MgPb₂I₆ [C2/m, monoclinic], two-dimensional structure, number of layers: 3 by vdW-DF-C09 → E_vac − E_CBM 3.66 eV